Relaxed structures from a DFT study of interstitial W in Mg3CdTe4 (P-43m)

They can include metastable forms and reference structures, such as a clean host or a free molecule. Learned potentials proposed many of the starting structures, and made any amorphous part.

A periodic cell (6 Cd, 18 Mg, 24 Te and 1 W atoms, charge -1, net moment 3 μB), relaxed in DD-RSH-CAM:
49
Lattice="6.4584 -6.4584 6.4584 6.4584 -6.4584 -6.4584 6.4584 12.9167 0" pbc="T T T"
Te 11.468 5.006 -4.927
Te 8.274 -4.964 -4.692
Te 11.34 -1.598 -4.703
Te 8.141 1.671 -4.75
Mg 6.484 -3.384 -3.286
Mg 9.728 0.052 -3.156
Mg 6.54 3.342 -3.227
Mg 12.806 3.313 -3.25
Mg 9.801 6.366 -3.24
Mg 9.684 -6.462 -2.876
Te 11.154 -11.094 -1.766
Te 8.223 -1.813 -1.744
Te 14.57 -1.702 -1.556
Te 11.265 1.697 -1.554
Te 4.764 1.959 -1.606
Te 8.163 4.841 -1.57
Te 11.296 8.077 -1.576
Te 8.148 10.956 -1.609
Te 11.355 -4.761 -1.497
Te 14.477 4.749 -1.494
Cd 5.677 -0.957 -1.128
W 3.227 0.001 -0.323
Cd 12.918 -0.003 -0.011
Cd 6.455 6.448 0.011
Cd 12.969 -6.437 0.071
Mg 9.709 -3.246 0.127
Mg 16.126 3.232 0.126
Cd 12.866 6.427 0.075
Mg 16.268 -3.134 0.159
Mg 9.56 3.124 0.158
Mg 3.207 3.327 0.18
Mg 9.691 9.568 0.169
Te 7.902 1.445 1.534
Te 11.328 -8.097 1.688
Te 8.048 -4.83 1.692
Te 11.268 -1.575 1.701
Te 14.561 1.57 1.704
Te 11.227 4.78 1.708
Te 4.616 -1.513 1.757
Te 8.022 8.043 1.753
Mg 6.435 -3.066 3.154
Mg 9.573 0.087 3.219
Mg 6.565 3.142 3.21
Mg 12.827 3.111 3.235
Mg 9.692 -6.466 3.318
Mg 9.645 6.404 3.299
Te 8.079 -1.629 4.879
Te 11.209 1.607 4.892
Cd 7.238 -5.496 5.319

A periodic cell (6 Cd, 18 Mg, 24 Te and 1 W atoms, charge -2, net moment 2 μB), relaxed in DD-RSH-CAM:
49
Lattice="6.4584 -6.4584 6.4584 6.4584 -6.4584 -6.4584 6.4584 12.9167 0" pbc="T T T"
Te 11.369 4.978 -4.81
Te 8.258 -5.157 -4.74
Te 11.251 -1.601 -4.703
Te 8.088 1.691 -4.745
Mg 6.522 -3.488 -3.473
Mg 12.829 3.267 -3.264
Mg 9.674 0.056 -3.157
Mg 6.371 3.228 -3.14
Mg 9.712 6.342 -3.148
Mg 9.691 -6.471 -2.813
Te 8.141 -1.849 -1.839
Te 4.805 -4.782 -1.616
Te 14.57 -1.675 -1.551
Te 11.37 -4.727 -1.481
Te 11.256 1.67 -1.548
Te 14.459 4.715 -1.48
Te 8.078 4.797 -1.534
Cd 5.454 -1.226 -1.441
Te 5.249 1.871 -1.059
Te 7.696 11.053 -1.1
W 3.238 0.011 -0.463
Cd 13.011 -6.448 0.027
Cd 12.911 -0.007 0.026
Mg 16.153 3.152 0.047
Cd 12.816 6.443 0.019
Mg 3.255 -3.166 0.132
Mg 9.671 -3.177 0.052
Mg 3.194 3.149 0.132
Cd 6.458 6.453 0.106
Mg 16.249 -3.136 0.167
Mg 9.573 3.129 0.167
Te 11.311 -8.131 1.587
Te 8.052 -4.807 1.595
Te 11.243 -1.593 1.712
Te 4.654 -1.317 1.7
Te 8.011 1.477 1.666
Te 14.58 1.579 1.714
Te 11.276 4.766 1.707
Te 8.115 8.056 1.76
Mg 6.401 -2.968 2.977
Mg 6.534 3.189 3.192
Mg 9.663 -6.497 3.327
Mg 9.668 0.108 3.32
Mg 12.988 3.224 3.309
Mg 9.698 6.401 3.302
Te 4.779 -4.605 4.605
Te 8.105 -1.679 4.845
Te 11.296 1.657 4.93
Cd 7.467 -5.212 5.036

A periodic cell (6 Cd, 18 Mg, 24 Te and 1 W atoms, charge +6), relaxed in DD-RSH-CAM with forces of up to 0.18 eV/Å left:
49
Lattice="6.4584 -6.4584 6.4584 6.4584 -6.4584 -6.4584 6.4584 12.9167 0" pbc="T T T"
Te 11.108 -1.783 -4.827
Te 8.171 -4.766 -4.712
Te 11.231 4.799 -4.742
W 9.669 -3.245 -3.297
Mg 9.748 0.425 -3.311
Mg 9.685 -6.906 -3.22
Mg 5.99 -3.295 -3.233
Mg 12.904 3.234 -3.243
Mg 9.618 6.424 -3.221
Te 11.19 -4.675 -1.837
Te 8.209 -1.748 -1.844
Te 4.848 1.543 -1.765
Te 11.274 -11.228 -1.612
Te 14.601 -1.551 -1.576
Te 11.347 1.655 -1.588
Te 8.08 4.75 -1.614
Te 14.472 4.779 -1.568
Te 11.204 7.987 -1.553
Te 8.109 11.223 -1.615
Mg 3.122 3.132 -0.454
Cd 6.871 6.857 -0.354
Mg 16.157 -3.186 0.014
Cd 12.985 0.063 0.037
Mg 16.027 3.114 -0.004
Mg 9.775 3.298 -0.021
Mg 9.623 9.621 0.016
Cd 12.837 6.377 0.056
Mg 9.673 -3.236 0.317
Cd 13.24 -6.839 0.365
Cd 6.118 0.376 0.364
Te 11.14 -8.093 1.563
Te 8.044 -4.893 1.62
Te 14.448 -4.724 1.586
Te 4.881 -1.742 1.563
Te 11.308 -1.574 1.608
Te 8.22 1.605 1.578
Te 14.53 1.63 1.721
Te 11.263 4.798 1.705
Te 8.111 8.102 1.733
Mg 6.892 3.345 3.14
Mg 9.573 -6.516 3.223
Mg 6.451 -3.326 3.211
Mg 12.863 -3.138 3.238
Mg 9.778 0.012 3.245
Mg 12.883 3.209 3.241
Mg 9.743 6.476 3.234
Te 8.016 -1.576 4.693
Te 11.229 1.651 4.873
Cd 12.491 6.034 6.091

A periodic cell (6 Cd, 18 Mg, 24 Te and 1 W atoms, charge -3, net moment 1 μB), relaxed in DD-RSH-CAM:
49
Lattice="6.4584 -6.4584 6.4584 6.4584 -6.4584 -6.4584 6.4584 12.9167 0" pbc="T T T"
Te 11.214 -1.668 -4.766
Te 8.109 1.699 -4.77
Te 11.351 4.956 -4.795
Te 8.205 -5.198 -4.662
Mg 6.516 -3.476 -3.432
Mg 12.854 3.258 -3.275
Mg 9.676 0.019 -3.2
Mg 6.379 3.239 -3.152
Mg 9.722 6.356 -3.136
Mg 9.686 -6.47 -2.776
Te 8.141 -1.825 -1.813
Te 4.78 -4.772 -1.599
Te 14.576 -1.661 -1.584
Te 11.251 1.653 -1.581
Te 11.381 -4.718 -1.458
Te 14.445 4.705 -1.454
Te 8.074 4.824 -1.541
Cd 5.452 -1.191 -1.369
Te 5.392 1.837 -1.097
Te 7.554 11.085 -1.141
W 3.233 0.01 -0.397
Cd 13.022 -6.464 0.03
Mg 3.253 -2.944 0.01
Cd 12.913 -0.006 0.002
Mg 3.206 2.935 0.015
Cd 12.804 6.461 0.026
Mg 9.658 -3.181 0.056
Mg 16.263 -3.141 0.13
Mg 9.559 3.129 0.13
Mg 16.168 3.16 0.052
Cd 6.462 6.454 0.144
Te 11.307 -8.12 1.606
Te 8.056 -4.813 1.612
Te 11.245 -1.582 1.694
Te 8.031 1.495 1.684
Te 14.582 1.568 1.698
Te 11.255 4.756 1.682
Te 8.158 8.125 1.695
Te 4.701 -1.274 1.78
Mg 6.404 -2.977 3.015
Mg 6.512 3.195 3.182
Mg 9.661 0.09 3.332
Mg 12.979 3.21 3.294
Mg 9.695 6.435 3.26
Mg 9.656 -6.5 3.395
Te 4.776 -4.627 4.631
Te 8.129 -1.691 4.863
Te 11.303 1.627 4.924
Cd 7.465 -5.24 5.108

A periodic cell (6 Cd, 18 Mg, 24 Te and 1 W atoms, charge +5, net moment 1 μB), relaxed in DD-RSH-CAM with forces of up to 0.18 eV/Å left:
49
Lattice="6.4584 -6.4584 6.4584 6.4584 -6.4584 -6.4584 6.4584 12.9167 0" pbc="T T T"
Te 11.154 -1.751 -4.804
Te 8.155 -4.757 -4.744
Te 11.236 4.799 -4.748
W 9.672 -3.242 -3.278
Mg 9.709 0.328 -3.263
Mg 9.672 -6.803 -3.217
Mg 6.081 -3.292 -3.229
Mg 12.904 3.228 -3.239
Mg 9.622 6.435 -3.227
Te 11.219 -4.706 -1.798
Te 8.157 -1.745 -1.799
Te 4.839 1.56 -1.746
Te 11.264 -11.232 -1.624
Te 14.606 -1.575 -1.591
Te 11.334 1.646 -1.605
Te 8.088 4.75 -1.627
Te 14.482 4.787 -1.591
Te 11.199 8.008 -1.572
Te 8.109 11.223 -1.631
Mg 3.17 3.176 -0.365
Cd 6.839 6.83 -0.349
Mg 16.155 -3.196 0.015
Cd 12.968 0.033 0.017
Mg 16.034 3.135 -0.007
Mg 9.773 3.284 -0.02
Cd 12.847 6.398 0.029
Mg 9.635 9.633 0.014
Cd 13.201 -6.823 0.346
Mg 9.678 -3.238 0.254
Cd 6.147 0.348 0.345
Te 11.139 -8.108 1.589
Te 8.045 -4.874 1.616
Te 14.472 -4.749 1.6
Te 4.857 -1.722 1.592
Te 11.302 -1.596 1.614
Te 8.215 1.62 1.59
Te 14.524 1.621 1.692
Te 11.272 4.809 1.685
Te 8.107 8.101 1.717
Mg 9.581 -6.496 3.218
Mg 6.453 -3.312 3.212
Mg 12.871 -3.161 3.23
Mg 9.761 0.003 3.234
Mg 12.889 3.211 3.22
Mg 6.803 3.305 3.177
Mg 9.731 6.465 3.228
Te 8.03 -1.593 4.713
Te 11.23 1.658 4.847
Cd 12.516 6.058 6.103

A periodic cell (6 Cd, 18 Mg, 24 Te and 1 W atoms, charge +2, net moment 4 μB), relaxed in DD-RSH-CAM with forces of up to 0.10 eV/Å left:
49
Lattice="6.4584 -6.4584 6.4584 6.4584 -6.4584 -6.4584 6.4584 12.9167 0" pbc="T T T"
Te 8.187 1.611 -4.863
Te 8.384 -4.848 -4.825
Te 11.389 4.916 -4.807
Mg 9.695 -0.116 -3.291
Mg 6.525 -3.282 -3.243
Mg 12.87 3.169 -3.249
Mg 9.718 6.48 -3.216
Mg 9.503 -6.612 -2.908
Mg 13.07 -3.095 -2.906
Te 4.759 1.672 -2.024
Te 8.111 -1.68 -1.663
Te 11.186 1.589 -1.684
Te 8.097 4.782 -1.709
Te 4.829 -4.781 -1.619
Te 11.252 -4.819 -1.579
Te 14.673 -1.511 -1.468
Te 14.418 4.653 -1.478
Cd 6.343 0.049 -0.431
Mg 3.256 3.213 -0.315
Cd 6.522 6.395 -0.054
Mg 3.198 -3.18 -0.008
Cd 12.872 0.11 0.018
Mg 16.176 3.114 0.031
Mg 9.553 3.157 -0.036
Cd 12.737 6.371 0.041
Cd 12.938 -6.469 0.064
Mg 9.617 -3.222 0.085
Mg 16.277 -3.196 0.062
Te 11.336 -8.191 1.604
Te 7.959 -4.845 1.579
Te 11.213 -1.552 1.595
Te 4.879 4.52 1.626
Te 8.096 8.075 1.619
Te 4.769 -1.348 1.651
Te 7.766 1.612 1.656
Te 14.545 1.627 1.689
Te 11.149 4.683 1.655
W 4.848 1.584 1.816
Mg 9.597 -6.558 3.022
Mg 12.974 -3.149 3.024
Mg 6.434 -3.156 3.17
Mg 9.605 0.019 3.218
Mg 9.722 6.471 3.219
Mg 12.867 3.173 3.252
Te 4.887 -4.801 4.784
Te 8.032 -1.599 4.78
Te 14.568 4.797 4.752
Te 11.246 1.566 4.852
Cd 6.557 -6.461 6.377

A periodic cell (6 Cd, 18 Mg, 24 Te and 1 W atoms, charge -1, net moment 3 μB), relaxed in DD-RSH-CAM:
49
Lattice="6.4584 -6.4584 6.4584 6.4584 -6.4584 -6.4584 6.4584 12.9167 0" pbc="T T T"
Te 11.439 5.006 -4.898
Te 8.152 1.667 -4.751
Te 8.323 -4.969 -4.683
Te 11.328 -1.616 -4.716
Mg 6.499 -3.406 -3.333
Mg 9.737 0.041 -3.167
Mg 6.551 3.336 -3.229
Mg 12.81 3.312 -3.25
Mg 9.778 6.369 -3.214
Mg 9.685 -6.463 -2.82
Te 11.158 -11.083 -1.781
Te 8.219 -1.827 -1.765
Te 4.845 -4.824 -1.591
Te 14.563 -1.692 -1.56
Te 11.27 1.682 -1.558
Te 4.818 1.926 -1.592
Te 8.152 4.836 -1.552
Te 8.097 10.987 -1.59
Te 11.369 -4.758 -1.474
Te 14.463 4.745 -1.475
Cd 5.664 -1.013 -1.137
W 3.229 0.002 -0.323
Cd 12.917 -0.005 0.002
Cd 6.452 6.45 0.037
Cd 12.984 -6.445 0.084
Mg 9.708 -3.229 0.125
Mg 9.569 3.113 0.149
Mg 16.124 3.218 0.124
Mg 3.211 3.312 0.127
Cd 12.851 6.436 0.081
Mg 9.686 9.583 0.128
Mg 16.261 -3.12 0.15
Te 7.93 1.447 1.559
Te 11.321 -8.104 1.684
Te 8.05 -4.82 1.686
Te 11.273 -1.578 1.712
Te 14.558 1.571 1.713
Te 11.221 4.785 1.705
Te 8.033 8.058 1.746
Te 4.574 -1.505 1.766
Mg 6.417 -3.047 3.113
Mg 9.595 0.086 3.241
Mg 6.558 3.138 3.208
Mg 12.822 3.12 3.23
Mg 9.688 -6.464 3.313
Mg 9.637 6.411 3.292
Te 8.069 -1.638 4.863
Te 11.221 1.616 4.906
Cd 7.252 -5.444 5.313

A periodic cell (6 Cd, 18 Mg, 24 Te and 1 W atoms, charge +1, net moment 3 μB), relaxed in DD-RSH-CAM:
49
Lattice="6.4584 -6.4584 6.4584 6.4584 -6.4584 -6.4584 6.4584 12.9167 0" pbc="T T T"
Te 8.429 -4.868 -4.946
Te 11.371 4.895 -4.817
Te 8.207 1.629 -4.716
Mg 6.599 -3.378 -3.282
Mg 9.847 -0.133 -3.308
Mg 12.945 3.234 -3.231
Mg 9.751 6.512 -3.236
Mg 9.752 -6.404 -2.951
Mg 12.88 -3.312 -2.953
Te 4.67 1.79 -1.814
Te 8.265 -1.789 -1.742
Te 11.276 1.607 -1.673
Te 8.155 4.833 -1.693
Te 11.281 -11.272 -1.628
Te 4.878 -4.792 -1.611
Te 14.556 -1.631 -1.555
Te 14.532 4.817 -1.569
Te 11.232 -4.771 -1.308
Cd 6.555 -0.126 -0.453
Mg 3.054 3.427 -0.318
Mg 9.695 -9.697 0.028
Mg 3.224 -3.193 0.004
Cd 12.921 0.05 0.02
Mg 9.612 3.175 -0.034
Cd 6.516 6.386 -0.029
Mg 16.196 -3.187 0.069
Cd 12.833 6.391 0.059
Cd 12.9 -6.417 0.253
Mg 9.623 -3.186 0.265
W 4.97 1.47 1.158
Te 4.906 4.489 1.512
Te 4.713 -1.413 1.646
Te 7.854 1.7 1.637
Te 8.108 8.07 1.631
Te 11.322 -8.198 1.738
Te 7.948 -4.826 1.714
Te 11.245 -1.497 1.714
Te 14.561 1.65 1.665
Te 11.196 4.727 1.656
Mg 9.625 -6.503 3.18
Mg 6.327 -3.133 3.205
Mg 12.946 -3.149 3.178
Mg 9.575 0.121 3.231
Mg 12.861 3.165 3.247
Mg 9.677 6.429 3.253
Te 7.866 -1.429 4.75
Te 14.549 4.763 4.774
Te 11.245 1.599 4.894
Cd 6.553 -6.457 6.393

A periodic cell (6 Cd, 18 Mg, 24 Te and 1 W atoms, charge +1, net moment 5 μB), relaxed in DD-RSH-CAM:
49
Lattice="6.4584 -6.4584 6.4584 6.4584 -6.4584 -6.4584 6.4584 12.9167 0" pbc="T T T"
Te 7.857 -4.811 -4.835
Te 11.229 4.837 -4.788
Te 8.19 1.527 -4.748
Mg 9.847 -0.173 -3.298
Mg 6.548 3.22 -3.258
Mg 9.597 -6.213 -3.182
Mg 6.261 -3.263 -3.209
Mg 12.905 3.264 -3.225
Mg 9.689 6.52 -3.206
Mg 13.008 -3.361 -2.983
Te 8.28 -1.906 -1.802
Te 11.175 -11.174 -1.704
Te 8.063 -8.002 -1.668
Te 11.322 1.547 -1.686
Te 4.838 1.635 -1.697
Te 8.177 4.773 -1.655
Te 14.635 -1.658 -1.595
Te 11.169 8.159 -1.502
Te 11.281 -4.851 -1.43
Cd 6.814 -0.138 -0.389
Cd 19.182 0.021 -0.071
Mg 2.989 3.135 -0.063
Cd 12.973 -0.013 0.004
Mg 9.773 3.185 -0.041
Mg 16.056 3.291 -0.018
Cd 6.569 6.396 -0.032
Cd 12.88 6.479 0.02
Mg 16.174 -3.283 0.06
Mg 3.153 -3.058 0.062
Cd 12.913 -6.523 0.162
Mg 9.711 -3.27 0.189
W 5.235 1.682 1.223
Te 4.955 4.517 1.542
Te 4.821 -1.247 1.56
Te 8.158 1.579 1.611
Te 14.544 1.66 1.645
Te 11.277 4.793 1.64
Te 8.081 8.127 1.637
Te 11.147 -8.076 1.701
Te 7.946 -4.732 1.716
Te 11.341 -1.624 1.681
Mg 9.544 -6.419 3.239
Mg 6.318 -3.039 3.213
Mg 9.676 6.461 3.186
Mg 9.74 -0.041 3.289
Mg 12.888 3.2 3.252
Te 8.032 -1.587 4.824
Te 14.45 4.869 4.837
Te 11.305 1.583 4.885

A periodic cell (6 Cd, 18 Mg and 24 Te atoms), relaxed in DD-RSH-CAM:
48
Lattice="6.4584 -6.4584 6.4584 6.4584 -6.4584 -6.4584 6.4584 12.9167 0" pbc="T T T"
Te 8.104 -4.829 -4.853
Te 11.283 -1.639 -4.836
Te 8.111 1.644 -4.837
Te 11.288 4.836 -4.842
Mg 6.471 -3.24 -3.253
Mg 9.688 -6.455 -3.242
Mg 9.696 -0.001 -3.244
Mg 12.919 3.245 -3.246
Mg 9.693 6.469 -3.249
Te 4.822 -4.815 -1.654
Te 8.1 -1.642 -1.659
Te 14.554 -1.644 -1.66
Te 4.826 1.645 -1.672
Te 11.282 1.649 -1.658
Te 8.102 4.83 -1.658
Te 8.098 -8.089 -1.645
Te 11.28 -4.824 -1.643
Mg 9.692 -9.679 -0.009
Cd 12.935 -6.455 -0.005
Mg 9.685 -3.233 -0.009
Mg 16.158 -3.22 -0.015
Cd 6.456 -0.006 -0.045
Cd 12.919 0.002 -0.03
Mg 3.239 3.23 -0.021
Mg 9.676 3.226 -0.015
Cd 6.459 6.459 -0.021
Cd 12.903 6.456 -0.005
Mg 9.677 9.691 -0.021
Te 11.291 -8.095 1.626
Te 8.085 -4.815 1.625
Te 4.812 -1.624 1.605
Te 11.28 -1.632 1.615
Te 8.086 1.63 1.617
Te 14.554 1.64 1.615
Te 11.263 4.82 1.622
Te 8.09 8.103 1.621
Mg 9.688 -6.455 3.2
Mg 6.444 -3.213 3.203
Mg 12.923 -3.219 3.203
Mg 9.682 -0.003 3.209
Mg 6.455 3.219 3.213
Mg 12.909 3.224 3.203
Mg 9.68 6.467 3.214
Te 4.821 -4.813 4.802
Te 8.097 -1.641 4.801
Te 11.275 1.633 4.803
Te 14.55 4.818 4.785
Cd 6.463 -6.449 6.413

A periodic cell (6 Cd, 18 Mg, 24 Te and 1 W atoms, charge +2, net moment 4 μB), relaxed in HSE06:
49
Lattice="6.4584 -6.4584 6.4584 6.4584 -6.4584 -6.4584 6.4584 12.9167 0" pbc="T T T"
Te 8.182 1.609 -4.864
Te 8.369 -4.849 -4.829
Te 11.39 4.918 -4.808
Mg 9.695 -0.112 -3.289
Mg 6.518 -3.282 -3.244
Mg 12.87 3.171 -3.245
Mg 9.717 6.479 -3.215
Mg 9.508 -6.606 -2.913
Mg 13.063 -3.1 -2.911
Te 4.763 1.665 -2.018
Te 8.106 -1.679 -1.655
Te 11.195 1.582 -1.677
Te 8.094 4.785 -1.712
Te 4.834 -4.787 -1.613
Te 11.259 -4.828 -1.577
Te 14.666 -1.511 -1.474
Te 14.416 4.665 -1.48
Cd 6.35 0.044 -0.423
Mg 3.255 3.211 -0.31
Cd 6.526 6.398 -0.061
Mg 3.189 -3.181 -0.015
Cd 12.876 0.105 0.02
Mg 16.17 3.12 0.032
Mg 9.559 3.166 -0.041
Cd 12.742 6.374 0.042
Cd 12.936 -6.47 0.067
Mg 9.624 -3.229 0.083
Mg 16.273 -3.195 0.06
Te 11.335 -8.185 1.601
Te 7.956 -4.847 1.576
Te 11.216 -1.55 1.591
Te 4.772 -1.36 1.647
Te 4.879 4.533 1.623
Te 8.088 8.07 1.619
Te 7.78 1.609 1.652
Te 14.542 1.623 1.687
Te 11.156 4.691 1.655
W 4.848 1.584 1.809
Mg 9.599 -6.55 3.025
Mg 12.967 -3.155 3.027
Mg 6.436 -3.16 3.174
Mg 9.611 0.017 3.221
Mg 9.723 6.474 3.221
Mg 12.868 3.174 3.251
Te 14.561 4.805 4.749
Te 4.889 -4.8 4.792
Te 8.031 -1.597 4.789
Te 11.249 1.566 4.856
Cd 6.551 -6.466 6.374

A periodic cell (6 Cd, 18 Mg, 24 Te and 1 W atoms, charge +1, net moment 5 μB), relaxed in HSE06:
49
Lattice="6.4584 -6.4584 6.4584 6.4584 -6.4584 -6.4584 6.4584 12.9167 0" pbc="T T T"
Te 7.854 -4.815 -4.841
Te 8.184 1.524 -4.753
Te 11.232 4.842 -4.795
Mg 9.847 -0.174 -3.301
Mg 6.549 3.22 -3.257
Mg 9.597 -6.212 -3.181
Mg 6.264 -3.262 -3.21
Mg 12.904 3.263 -3.226
Mg 9.689 6.519 -3.204
Mg 13.008 -3.361 -2.982
Te 8.277 -1.9 -1.798
Te 11.18 -11.176 -1.701
Te 8.058 -8 -1.664
Te 11.325 1.541 -1.682
Te 4.843 1.632 -1.691
Te 14.629 -1.655 -1.589
Te 8.172 4.776 -1.649
Te 11.174 8.157 -1.499
Te 11.287 -4.854 -1.424
Cd 6.814 -0.139 -0.388
Cd 19.181 0.022 -0.071
Mg 2.989 3.136 -0.063
Cd 12.973 -0.012 0.005
Mg 9.773 3.185 -0.042
Mg 16.056 3.291 -0.019
Cd 6.569 6.397 -0.031
Cd 12.88 6.479 0.019
Mg 16.173 -3.284 0.06
Mg 3.153 -3.058 0.062
Cd 12.913 -6.523 0.163
Mg 9.711 -3.269 0.188
W 5.235 1.682 1.223
Te 4.961 4.52 1.537
Te 4.824 -1.243 1.557
Te 8.152 1.576 1.606
Te 14.541 1.656 1.642
Te 11.281 4.798 1.634
Te 8.078 8.123 1.634
Te 11.149 -8.071 1.698
Te 7.943 -4.737 1.709
Te 11.347 -1.621 1.676
Mg 9.544 -6.418 3.24
Mg 6.32 -3.038 3.212
Mg 9.676 6.46 3.188
Mg 9.74 -0.042 3.286
Mg 12.886 3.199 3.251
Te 8.029 -1.581 4.829
Te 14.445 4.871 4.84
Te 11.308 1.576 4.889

A periodic cell (6 Cd, 18 Mg, 24 Te and 1 W atoms, charge +2, net moment 4 μB), relaxed in DD-RSH-CAM:
49
Lattice="6.4584 -6.4584 6.4584 6.4584 -6.4584 -6.4584 6.4584 12.9167 0" pbc="T T T"
Te 8.018 -4.802 -4.836
Te 8.073 1.581 -4.823
Te 11.285 4.841 -4.805
Mg 9.706 -0.09 -3.295
Mg 12.879 3.168 -3.269
Mg 6.344 -3.192 -3.23
Mg 6.503 3.191 -3.15
Mg 9.716 6.489 -3.209
Mg 9.356 -6.597 -3.113
Te 11.264 -4.844 -1.933
Te 8.115 -1.694 -1.705
Te 11.298 1.515 -1.702
Te 4.826 -4.788 -1.568
Te 14.647 -1.592 -1.576
Te 8.166 4.783 -1.645
Te 14.402 4.709 -1.516
Te 4.808 1.643 -1.357
Mg 9.74 -3.244 -0.089
Mg 9.884 3.284 -0.088
Mg 2.921 3.369 -0.139
Cd 12.887 -6.437 -0.038
Mg 3.197 -3.157 -0.023
Cd 6.864 0.042 0.023
Cd 12.943 -0.006 0.037
Mg 16.151 3.208 0.036
Cd 6.565 6.393 -0.01
Cd 6.455 -6.405 0.097
Mg 16.169 -3.244 0.05
Te 11.236 -8.004 1.627
Te 11.359 -1.759 1.619
Te 4.761 -1.336 1.59
W 4.664 1.608 1.589
Te 4.843 4.546 1.586
Te 8.13 8.098 1.629
Te 8.154 -4.745 1.651
Te 14.556 1.63 1.668
Te 8.4 1.695 1.652
Te 11.318 4.84 1.694
Mg 6.416 -3.146 3.126
Mg 9.91 -0.022 3.223
Mg 6.765 3.245 3.243
Mg 9.721 6.496 3.235
Mg 9.674 -6.418 3.306
Mg 12.924 3.206 3.26
Te 8.022 -1.489 4.648
Te 8.073 -8.062 4.813
Te 4.852 -4.724 4.769
Te 11.344 1.604 4.919
Cd 12.837 6.44 6.388
